Computed values

## hexagonal La$_2$O$_3$ (P-3m1, no. 164), aluminum atom occupying a lanthanum lattice site paired with a strontium atom occupying a lanthanum lattice site (AlLa–SrLa), charge -1, C1 but nearly Cs symmetry
PBEsol at r²SCAN's lattice results
mean distance from Al to 4 O neighbours (for the defect's Al): 1.811 Å

## bixbyite Y$_2$O$_3$, aluminum atom occupying an yttrium lattice site paired with a fluorine atom occupying an oxygen lattice site (AlY–FO), charge 0, C1 symmetry
DFT (r2SCAN) results
mean distance from Al to 4 O neighbours (for the defect's Al): 1.849 Å
mean distance from F to 2 Y neighbours (for the defect's F): 2.269 Å
net spin moment: 1 μB